DFT results

Within HSE06 ΔSCF, an O atom (bonded to 2 Ga at 1.81 to 1.82 Å with an angle of 112°; 1.8 Å from the defect's centre; 3.9 Å into the amorphous InGaZnO4 from the interface) at a Ga vacancy with added H (charge +1; spin moment 1 μB; 2.8 Å into the amorphous InGaZnO4 from the interface) in a stack of a-SiO2/a-InGaZnO4 stack (remark: atoms' shifts narrowly missed their lab check; one small model of the interface; the mean of any spin-split line; includes a wider rearrangement of the stack) is found to have an O 1s core-level shift with respect to the mean binding energy in the interior of a-InGaZnO4 without the defect of -0.30 eV.
Within r2SCAN on r2SCAN+rVV10 geometries, a Hf atom (in Cl3Hf; bonded to 3 Cl, and to 3 N of the surface) of the adsorbed product of the step N-H* + HfCl4 → N-HfCl3* + HCl on θ-TaN(0001), with a full layer of NH in the places of the next N (adsorbate coverage of 1.12 per nm²) (remark: an idealized termination; the product may have lower forms) is found to have a Bader charge on Hf in the ground state of 2.40 e, a Bader atomic charge q(Hf) in the core-hole final state, hole charge counted of 2.33 e and an adsorbate's uptake of Bader electrons in response to core ionisation (overstates the charge transfer) of 0.86.
initially bare β-Si3N4(10-10), after replacing 2 N by 3 O at 1.5 places per nm² (1.32 nm² cell) was studied in r2SCAN+rVV10 (remark: a rebuilt layer, which a real surface needn't reach), where its mean Bader charge of added O bonded to 2 Si equals -1.66 e and its mean O-Si bond length for added O bonded to 2 Si equals 1.661 angstrom.
Within rev-vdW-DF2//r2SCAN+rVV10, the reaction MoO2Cl2 → MoO2Cl* + Cl* at a full inhibitor layer of methanethiol (bound by MeSH → CH3S* + ½ H2; 7.8 per nm²) on bare Mo(110) surface (surface cell area 1.54 nm²) (remark: not checked against measurements; an inhibitor lifts off the surface, over an unknown barrier; an unconfirmed saddle; includes a rearrangement of the surface; the adsorbed precursor is ionized, so this holds only at about one per cell; the inhibitors move aside, over an unknown barrier) is found to have an activation barrier relative to the adsorbed state of 0.90 eV.
Within r2SCAN+rVV10//rev-vdW-DF2, F atom transfer from adsorbed SiF2I to the Si-terminated C54-TiSi2(111) surface, leaving SiFI* (remark: the same calculation in rev-vdW-DF2 missed its lab check) is found to have an E_a from the adsorbed reactant of 0.56 eV.
An unsupported (10-10) film with a thickness of 0.56 nm, made of palladium silicide (P-62m) (atomic layers: 7, termination: Pd on Si (both faces), unrelaxed first interlayer spacing: 0.34 Å, temperature: 300 K, current direction: [1-210]) was studied in PBEsol + non-self-consistent spin-orbit coupling on rescaled r2SCAN geometries (remark: not checked against measurements), where its ballistic conductance per unit width equals 2.56 G₀/nm, its ballistic conductance per unit area equals 0.356 ×10¹⁵ S/m², its ballistic G/A as a fraction of the bulk value equals 1.02 and its fraction of bulk conductivity at the same constant scattering time equals 0.678.
Within ωB97M-V/SMD//B3LYP-D4, the aq. reaction producing SiHF(OH)(GeH3) + H2 from SiH2F(GeH3) + H2O (1 M undissociated species in pure water, implicit solvent only) (remark: checked against only a few measurements) is found to have a change in Gibbs energy on reaction at 25 °C of -82.2 kJ mol⁻¹ and an electronic energy change of the reaction of -70.1 kJ mol⁻¹.
Within DFT-PBEsol, rutile-type TiO2 with 1 Al and 1 Ta substituted on the Ti sublattice per 8-formula-unit cell (most energetically favorable configuration examined, (001) film with +2% biaxial misfit strain, symmetry Cm, ideal rutile parent-cell axes a ≤ b) (remark: not checked against measurements; undoped rutile TiO2 comes out much too soft; includes local shifts around the defects) is found to have an average polar shift of Ti in the a direction of 0.029 angstrom, an average polar displacement of Ti along b of 0.029 angstrom and an average polar shift of Ti in the c direction of 0.032 angstrom.
Within RPBE on rescaled rev-vdW-DF2 geometries, P-substituted IrSi(011) (Si-terminated, one Si → P, site depth 1.5 Å) (lattice parameters b < a < c) (remark: the same calculation in rev-vdW-DF2 missed its lab check on pure metals) is found to have an E_subst for P replacing Si, with μ(P) = E(PH3, gas) − (3/2)E(H2, gas) and μ(Si) = E(solid Si) per atom of 0.38 eV and a segregation energy relative to the equivalent site 4.5 Å below the surface (negative if this site is favored) of -0.10 eV.
A surface Ga atom (bonded to 3 O, and to O of the adsorbate; 2.0 Å below the adsorbate-free surface's top heavy atom) beside intact adsorbed hexafluoroacetylacetone (enol) on bare amorphous InGaZnO4 (coverage 0.86 per nm²) was studied in r2SCAN+rVV10 (remark: one small patch, and a learned potential made the glass; at best metastable, as a reacted form is lower; a bond of the surface opens), where its smallest bonded Ga–O distance equals 1.79 angstrom, its maximum bond distance r_max(Ga–O) equals 1.86 angstrom and its Ga–O bond length to the adsorbate equals 1.90 angstrom.
AlH(CH3)F* dissociation to AlH(CH3)* + F* on the RhAl(110) surface exposing both Al and Rh was studied in RPBE//rev-vdW-DF2 (remark: this method puts whole depositions too far uphill; a bond is so stretched that an adsorbate may be little more than its pieces), where its reaction energy relative to isolated adsorbed species, without coadsorbate interactions equals 0.69 eV.
the gas-phase reaction MoOF4 + Si(OH)(OSiH3)3 → MoO(OH)F3 + SiF(OSiH3)3 (second reactant: a molecular model of a lone silanol; surface modeled: silica) was studied in transition-state theory with Eckart tunneling on r2SCAN-D4//ωB97X-D3(BJ) (remark: not checked against measurements), where its log10 rate constant (cm3 molecule-1 s-1, 100 °C, high-P limit) equals -19.4, its log10 rate constant (cm3 molecule-1 s-1, 200 °C, high-P limit) equals -18.8, its log10 rate constant (cm3 molecule-1 s-1, 300 °C, high-P limit) equals -18.5 and its log10 rate constant (cm3 molecule-1 s-1, 400 °C, high-P limit) equals -18.2.
The etch step *WOCl2 + *Cl → WOCl3(g) (the W is an adatom, and takes Cl from the terrace) on W(110) with 3.5×10¹⁴ Cl/cm² on its terrace (1.13 nm² supercell) was studied in RPBE//r2SCAN+rVV10 (remark: not checked against measurements; the open-shell product is less sure; the product is barely a minimum), where its energy change on desorption of the gaseous product equals 2.85 eV.
ZB AlN containing 33.3% dysprosium (cation basis) (zero pressure, one Al32Dy16N48 SQS) was studied in DFT-r2SCAN (remark: not checked against measurements), where its unit-cell parameter a equals 4.660 angstrom.
Within DFT-r2SCAN, Si at the coincidence boundary between Mo (110) and Ru (0001) (Γ = 1/1.05 atoms/nm², 15:16 interface supercell, twisted by 24.7°, Ru lattice strained 3% and 0.9%) (remark: not checked against measurements; an idealized interface, with no sites tried inside the Ru) is found to have a segregation energy E_seg^surf for the Ru free surface exposed by fracture, measured from a substitutional bulk Mo site (< 0 if bound) of -0.66 eV.
Within rev-vdW-DF2, the reaction Ta(N(CH3)2)* → Ta(CH3NCH2)* + H* on Al-terminated Al3Ta(110) (remark: the barrier may be too low, as DFT didn't follow the whole path) is found to have a breaking C-H bond distance at the TS of 1.54 angstrom, an absolute value of the transition-state imaginary frequency, frozen slab of 924 cm^-1, a Q_ads^TS (Bader, net) of -0.85 e and a ZPE correction to E_a,fwd of -0.13 eV.
Within HSE06 on r2SCAN geometries, an In atom (bonded to 6 O; 3.40 Å from the defect) at interstitial H (charge -1; as H on metal; nearest metals In at 1.8 Å, In at 2.3 Å, In at 2.4 Å, Zn at 2.7 Å and In at 3.4 Å) in amorphous multicomponent oxide with In, Ga and Zn cations in a mole ratio of 5:1:3 (remark: such values missed their lab check, which had only other elements; a learned potential made the glass; usually not the lowest form at this charge; includes a lasting rearrangement of the glass) is found to have a QCC C_Q for In-115 of -156 MHz.
An O atom (neighbours Ga at 1.92 Å (which has 4 O), Zn at 1.94 Å (4 O), Zn at 1.99 Å (4 O), Zn at 2.06 Å (4 O); 2.96 Å from the defect) at interstitial H (charge -1; as H on metal; nearest metals Zn at 1.7 Å, In at 2.0 Å, Zn at 2.4 Å, Zn at 3.1 Å and Ga at 3.3 Å) in amorphous multicomponent oxide with In, Ga and Zn cations in a mole ratio of 1:1:4 was studied in LAK ΔSCF on r2SCAN geometries (remark: not checked against measurements; a learned potential made the glass; usually not the lowest form at this charge; without the cell's charged background, about 0.2 eV higher per unit of positive charge), where its O 1s chemical shift in binding energy, referenced to the average of all O sites in the defect-free film equals 0.33 eV.
Within r2SCAN ΔSCF on r2SCAN+rVV10 geometries, a surface Hf atom (bonded to 6 O and H; 1.6 Å below the adsorbate-free surface's top heavy atom) beside the adsorbed product of the step O-Hf(NMe2)3* → O-HfH(NMe2)2* + MeN=CH2 (earlier: Hf(NMe2)4 binds at O-H and loses NMe2 as HNMe2) on hydroxylated monoclinic HfO2(-111), with 2.3 terminal OH and 2.3 bridging OH per nm² (coverage 0.76 per nm²) (remark: its lab check passed, but had no case like this; the product may have lower forms; less sure for a transition metal in a compound) is found to have a binding energy offset of the hafnium 4f7/2 photoemission peak from the substrate's own peak of 0.00 eV, a ΔBE_initial(Hf 4f7/2) vs. substrate peak of -0.03 eV and a final-state (screening) contribution to the Hf 4f7/2 binding energy shift from the substrate line of 0.03 eV.
Within RPBE, Pt migration by the vacancy mechanism in Au (Fm-3m) (path: the lowest for long-range travel, on Au's site, paired with a vacancy of Au) (remark: a rival form or path lies close; the same calculation in PBEsol missed its lab check) is found to have a migration volume (positive if pressure raises the barrier) of 4.0 Å3, a biaxial strain sensitivity of the activation energy for migration, (111) plane, tension positive, signed minimum over orientations of -26 meV/%, a maximum ∂E_m/∂ε_biax over orientations, (111) plane, tensile strain positive of -9 meV/%, a smallest signed change in migration barrier per unit tensile strain over all orientations, uniaxial stress along [100] of -54 meV/% and a maximum strain derivative of the migration barrier over orientations, uniaxial stress along [100] (tensile strain positive) of 24 meV/%.
Within PBE0-D3(BJ)//ωB97X-D3(BJ), the gas-phase ligand-exchange reaction TiF4 + SiH2Cl2 → TiClF3 + SiH2ClF (remark: not checked against measurements) is found to have a 298 K activation enthalpy for the singlet channel measured from the separated-reactant asymptote of 62.8 kJ mol⁻¹.
The reaction [C4H7O2]* + MoO2Cl2 → Cl* + [C4H7O2]MoO2Cl at a full inhibitor layer of butanoic acid (bound by nPrCOOH + OH* → C4H7O2* + H2O; 3.4 per nm²), less one molecule per cell, on amorphous SiO2 with 4.1 OH/nm² (surface cell area 1.45 nm²) was studied in r2SCAN+rVV10 (remark: not checked against measurements; from a constrained structure, not a true saddle; one patch of a glass that a learned potential made; the slab has a lower form), where its TS energy relative to separated reactants equals 0.76 eV and its activation barrier relative to the adsorbed state equals 1.53 eV.
An O atom (bonded to 2 Ga and 1 Zn; 3.62 Å from the defect) at interstitial H (charge +1; as a hydroxyl; nearest metals Zn at 2.4 Å, Ga at 2.5 Å, In at 2.7 Å, Zn at 2.8 Å and Ga at 3.1 Å) in amorphous multicomponent oxide with In, Ga and Zn cations in a mole ratio of 2:1:1 was studied in DFT-r2SCAN (remark: such values missed their lab check; a learned potential made the glass), where its ¹⁷O quadrupole coupling constant (C_Q) equals 4.72 MHz and its η_Q equals 0.53.
Within r2SCAN+rVV10, the reaction Si-H* + SiH3(NSi2H6) → Si-NSi2H6* + SiH4 on H-passivated Si(100)-2×1 with each dimer atom bonded to one H (surface cell area 1.18 nm²) (remark: this method missed its lab check on barriers; the saddle covers only part of the step) is found to have an activation barrier relative to the adsorbed state of 1.67 eV and a TS energy relative to separated reactants of 1.25 eV.
Within rev-vdW-DF2//r2SCAN+rVV10, the reaction Zr* + 4 F* + 2 HBr(g) → Zr vacancy + ZrF2Br2(g) + 2 HF(g) at a top Zr atom (originally bonded to 6 F) on β-ZrF4 (-111) surface (1.80 nm² supercell) (remark: r2SCAN+rVV10 missed its lab check on which materials etch) is found to have an overall reaction energy per removed atom of 2.48 eV.
substitutional Cl on Al sites at the Al3Sc(111)/TaN(0001) interface (WC-type TaN, N-terminated) (one solute atom per 0.87 nm², with TaN strained -1.6% and -1.6% to fit a 1:4 surface-cell match at 0° rotation) was studied in DFT-r2SCAN (remark: not checked against measurements; an idealized interface, with no sites tried inside the TaN; the fracture surfaces are metastable; the conductor would break within itself first), where its substitutional-solute segregation energy to the Al3Sc fracture surface from bulk Al3Sc (negative for favorable segregation) equals -3.38 eV.
Within DFT-r2SCAN, a free-standing 0.99 nm thick (110) film of CuAl2 (I4/mcm) (9 atomic layers, both faces Al-terminated and cut 1.35 Å above the next Al layer, 300 K, current along [001]) (remark: not checked against measurements) is found to have a Sharvin conductance per unit width with E_F shifted by -0.2 eV of 12.4 G₀/nm, a Sharvin conductance per unit width with E_F shifted by -0.1 eV of 11.6 G₀/nm, a Sharvin conductance per unit width with E_F shifted by +0.1 eV of 11.7 G₀/nm and a Sharvin conductance per unit width with E_F shifted by +0.2 eV of 10.7 G₀/nm.
the gas-phase dissociation Co(allyl)(CO) → Co(allyl) + CO was studied in CCSD(T)//ωB97X-D3(BJ) (remark: not checked against measurements), where its bond dissociation energy (BDE) at 0 K equals 2.01 eV.
Within rev-vdW-DF2, surface-bound AlH(CH3)2Cl on aluminum-terminated RuAl(100) is found to have a net charge of the adsorbed species by Bader analysis of -1.14 e, a change in work function due to adsorption of one adsorbate per 1.07 nm² of 0.41 eV and a maximum harmonic vibrational wavenumber of the adsorbate of 3009 cm^-1.
The reaction [C5H7O2]* + MoCl5 → Cl* + [C5H7O2]MoCl4* at a full inhibitor layer of acetylacetone (enol) (bound by Hacac + OH* → C5H7O2* + H2O; 2.8 per nm²), less one molecule per cell, on Cu2O(100) with 5.6 bridging OH per 100 Å² (model for the native oxide on copper) (cell footprint 1.43 nm², gas pressure set to 10 Pa) was studied in transition-state theory on rev-vdW-DF2//r2SCAN+rVV10 (remark: not checked against measurements; its electronic state is in doubt; other bonds change too; the product can fall back, so it assumes a further step that takes 1 s; with estimated vibrations), where its log10(r_net / s⁻¹) per site at 250 °C, competing reactions neglected equals -7.5, its log10(r_net / s⁻¹) per site at 400 °C, competing reactions neglected equals -5.9 and its log10(r_net / s⁻¹) per site at 550 °C, competing reactions neglected equals -6.6.
an isolated Ag⁰–I⁰ atom pair (lowest electronic state identified) was studied in scalar-relativistic r2SCAN, where its highest occupied molecular orbital energy at a separation of 1.4 Å equals -6.53 eV, its highest occupied molecular orbital energy at a separation of 1.5 Å equals -6.36 eV, its highest occupied molecular orbital energy at a separation of 1.6 Å equals -6.26 eV, its highest occupied molecular orbital energy at a separation of 1.8 Å equals -6.16 eV, its highest occupied molecular orbital energy at a separation of 2 Å equals -6.13 eV and its highest occupied molecular orbital energy at a separation of 2.2 Å equals -6.11 eV.
Ge_Cd in zinc-blende cadmium(II) sulfide (F-43m) (chemical potentials referenced to the elemental phases) was studied in DFT-HSE06 (remark: not checked against measurements), where its formation energy (E_F = E_g/2) equals 1.11 eV, its equilibrium charge state for a mid-gap Fermi level equals 2 e, its formation energy in the +2 charge state with the Fermi level at the valence band maximum equals -1.00 eV and its formation energy in the 0 charge state with the Fermi level at the valence band maximum equals 2.00 eV.